Calculated properties

With DFT (r2SCAN), we obtain for TiRuFeAl (F-43m) an average DOS within approximately ±0.2 eV of the Fermi level of 0.766 states/eV per atom, an average Fermi velocity of 2.331 10⁵ m/s, a spin polarisation near the Fermi level of -84.12 %, an elastic constant C11 of 173.4 GPa, an elastic constant C12 of 162.5 GPa and an elastic constant C44 of -206.8 GPa.

Calculations on Ir₆TeS₃ (R3) with DFT-PBEsol (remark: doubtful: the cell and its end members may not have kept one structure) yield an enthalpy of mixing ΔH_mix from the R32 end members Ir₃Te₂ and Ir₃S₂ of 28.01 meV per atom.

Calculations on a neutral Mo vacancy (6-fold site) in ZrMoCN (P3) (36-atom cell) with DFT-PBEsol yield an average DOS within approximately ±0.4 eV of the Fermi level of 0.379 states/eV per atom.

With DFT (r2SCAN), we obtain for Ca_Ba in Ba₂SrHf₂O₇ (I4/mmm) (1 of 4 replaced) a ΔE_sub of 0.56 eV.